Simulation summary

Calculations on Cs2Te (P63/mmc) with HSE yield a computed least direct gap of 2.67 eV. In the lab, Cs2Te (Pnma) shows a band gap of 3.3 eV. Calculations on RhSbSi (P21) with r2SCAN+rVV10 yield a formation energy of -0.46 eV per atom. With r²SCAN, we obtain for AsFrRb2 (Fm-3m) a shear modulus of 7 GPa and a Young's modulus of 17 GPa. Calculations on MgCoFe2Mo2O8 (C2/m) with r2SCAN+U yield a gain of the lowest order found, collinear or not, over the try's own of 9.8 meV per magnetic atom, a gain of a non-collinear order with the crystal held of 3.3 meV per magnetic atom, a gain of a non-collinear order over the lowest collinear one of 9.8 meV per magnetic atom, a gain of a non-coplanar order over the lowest flat or collinear one of 0.0 meV per magnetic atom and a lead of the lowest order, collinear or not, over parallel spins of 227 meV per magnetic atom.